cuprite copper(I) oxide, Cl on the O site adjacent to N on the O site (ClO–NO), charge 0 by DFT (r2SCAN) (remark: such values missed their lab check, which had only other elements) → initial-state EB(defective) − EB(pristine) for Cu 2p, averaged over 2 atoms 3.6 Å from the defect center 0.26 eV, initial-state Cu 2p BE shift vs. pristine bulk (one atom at 3.9 Å from the defect center, lower-valued of 2 distinct environments there) -0.06 eV, initial-state Cu 2p core-level binding energy shift relative to the pristine crystal for an atom 3.9 Å from the defect center (higher value of 2 inequivalent site types at that distance) 0.03 eV, initial-state EB(defective) − EB(pristine) for Cu 2p, averaged over 2 atoms 4.2 Å from the defect center -0.06 eV, Cu 2p XPS binding energy shift from the pristine host (initial-state approximation, one atom 4.5 Å away from the defect center) -0.17 eV, Cu 2p XPS binding energy shift from the pristine host (initial-state approximation, one atom 5.1 Å away from the defect center) 0.16 eV